Computed values

## LiCN [Pnma, #62]
DFT (PBE) results
calculated bandgap: 5.75 eV

## Ca2Fe2SbO8 [C2, #5]
r2SCAN meta-GGA results
enthalpy of formation: -2.14 eV per atom